interface between Cr(110) and LiCl(001) by r2SCAN+rVV10 with HSE06 band edges => electron Schottky barrier 2.91 eV
RuAl(100) on top of InSe(0001) [P6_3/mmc] by r2SCAN+rVV10 with HSE06 band edges (remark: this method failed a lab check: a barrier's change between two metals on one substrate) => electron Schottky barrier 0.542 eV, hole Schottky barrier 0.580 eV
TaSi2(10-10) on top of ZrSe2(0001) by r2SCAN+rVV10 with HSE06 band edges (remark: this method failed a lab check: a barrier's change between two metals on one substrate) => electron Schottky barrier 0.151 eV, hole Schottky barrier 0.695 eV
TaS2(0001) on top of BiTaO4(010) by r2SCAN+rVV10 with HSE06 band edges (remark: this method failed a lab check: a barrier's change between two metals on one substrate) => electron Schottky barrier 3.59 eV, hole Schottky barrier 0.624 eV
NbAs(101) on top of AgCu2PS4(110) by r2SCAN+rVV10 with HSE06 band edges (remark: this method failed a lab check: a barrier's change between two metals on one substrate) => electron Schottky barrier 1.57 eV, hole Schottky barrier 0.927 eV
SrTl(100) on top of CuPN2(110), lattice match 3 by r2SCAN+rVV10 with HSE06 band edges (remark: this method failed a lab check: a barrier's change between two metals on one substrate) => electron Schottky barrier 2.13 eV, hole Schottky barrier 1.16 eV
1L-PtTe2 supported on TiSe2 by r2SCAN+rVV10 with HSE06 band edges (remark: this method failed a lab check: a barrier's change between two contacts, against spectra) => electron Schottky barrier 0.977 eV, hole Schottky barrier -0.326 eV
Ag3Sn(100) on top of CsO(011) by r2SCAN+rVV10 with HSE06 band edges (remark: this method failed a lab check: a barrier's change between two metals on one substrate) => electron Schottky barrier 2.48 eV, hole Schottky barrier 0.744 eV
ScS(100) on top of Sb2Se3(100) by r2SCAN+rVV10 with HSE06 band edges (remark: this method failed a lab check: a barrier's change between two metals on one substrate) => electron Schottky barrier 0.0658 eV, hole Schottky barrier 1.28 eV
P63/mmc Ti3SiC2(0001) on Cmcm BaPdS2(110) by r2SCAN+rVV10 with HSE06 band edges (remark: this method failed a lab check: a barrier's change between two metals on one substrate) => electron Schottky barrier 0.0619 eV, hole Schottky barrier 1.14 eV
Al(100) on top of BaZnF4(010) by r2SCAN+rVV10 with HSE06 band edges (remark: this method failed a lab check: a barrier's change between two metals on one substrate) => electron Schottky barrier 0.781 eV, hole Schottky barrier 6.39 eV
Eu on InAlAs2(110) by r2SCAN with HSE06 band edges (remark: this method failed a lab check: a barrier's change between two contacts on one III–V crystal; this method failed a lab check: a barrier's change between two nitrides or other such compounds on Si or Ge) => electron Schottky barrier 0.518 eV, hole Schottky barrier 0.842 eV
TiAl(110) on top of VFeSb(100) by r2SCAN+rVV10 with HSE06 band edges (remark: this method failed a lab check: a barrier's change between two metals on one substrate) => electron Schottky barrier 0.608 eV, hole Schottky barrier 0.837 eV
Ag(100) on top of Ba4Sb2O(001) by r2SCAN+rVV10 with HSE06 band edges (remark: this method failed a lab check: a barrier's change between two metals on one substrate) => electron Schottky barrier -0.00144 eV, hole Schottky barrier 0.957 eV
Al(110) on top of BaAgP(10-12), lattice match 3 by r2SCAN+rVV10 with HSE06 band edges (remark: this method failed a lab check: a barrier's change between two metals on one substrate) => electron Schottky barrier 0.536 eV, hole Schottky barrier 0.198 eV
1L-WS2 supported on TaSe2 by r2SCAN+rVV10 with HSE06 band edges (remark: this method failed a lab check: a barrier's change between two contacts, against spectra) => electron Schottky barrier 1.67 eV, hole Schottky barrier 0.400 eV